Formula, System, Theory, Remark, Segregation energy from a substitutional site in bulk Cu (negative if bound) (most stable site) [eV]
Br at the Σ3 symmetric tilt boundary with (111) boundary plane and [1-10] tilt axis in fcc Cu, one solute atom per 0.66 nm², PBEsol, the same calculation in r2SCAN missed its lab check, 0.00